DFT results

DFT (r2SCAN) predicts that monoclinic MgCu2SiSeS3 (space group Cm) (remark: signs depend on the cell's orientation) has a second-order NLO tensor element d33 of 3.80 pm/V, a second-order NLO tensor element d31 of 2.23 pm/V, a second-order NLO tensor element d32 of -1.89 pm/V, a second-order NLO tensor element d13 of 1.20 pm/V, a second-order NLO tensor element d12 of 0.60 pm/V and a second-order NLO tensor element d11 of 0.40 pm/V.